DFT results

| Crystal | Symmetry | Functional | Remark | me* [mₑ] |
|---|---|---|---|---|
| F6GeLiRb | P312, no. 149 | SCAN+rVV10 | - | 0.67 |
| Cl6GeLi2Pb | R3, no. 146 | HISS | - | 1.11 |
| AlI6Rh | C2, no. 5 | vdW-DF3-opt2 | - | 0.96 |
| AuCuGa2Te4 | I-42m, no. 121 | HSE | - | 0.05 |
| YScInN3 | Imm2 | GGA-PBEsol | - | 0.38 |
| Pb2HfTiO6 | Imm2 | r²SCAN | - | 0.41 |
| Ag2HgZrS2TeSe | P1 | r²SCAN | doubtful | 0.45 |
| Mg2ZrO4 | C2/m | GGA-PBEsol | - | 0.72 |
| GeO4Zr | Cmmm, no. 65 | r²SCAN | - | 0.40 |
| BKS4Si | I-4, no. 82 | GGA-PBEsol | - | 0.80 |
| hexagonal Li3P | P63/mmc | LDA | - | 0.28 |
| HHfIO | R-3m, no. 166 | r2SCAN+rVV10 | - | 0.80 |
| Ge2S2SnTe | P3m1, no. 156 | r²SCAN | - | 0.24 |
| BeTe2Zn | P3m1, no. 156 | GGA-PBEsol | - | 0.34 |
| Ba2YTaO6 | C2/m | HSE | - | 0.61 |
| Ca2CdTe5Zn2 | I-4m2, no. 119 | HSE | - | 0.18 |
| Ba2ClLuO3 | P4/nmm, no. 129 | r²SCAN | - | 0.65 |
| TiSi5C6 | P3m1 | r²SCAN | - | 1.19 |
| As2Na4Zn | R-3m, no. 166 | LDA | - | 0.15 |
| Sr4CdS5 | I4/mmm | r2SCAN+D4 | - | 0.37 |
| Al3GaS2Te4 | P1, no. 1 | GGA-PBEsol | - | 0.34 |
| H6Rb2Si | Fm-3m, no. 225 | OFR2 | - | 0.45 |
| Ba2H2S | P-3m1, no. 164 | GGA-PBEsol | - | 0.68 |
| Cl2Ge2La2OS3 | Pm, no. 6 | HSE | - | 0.54 |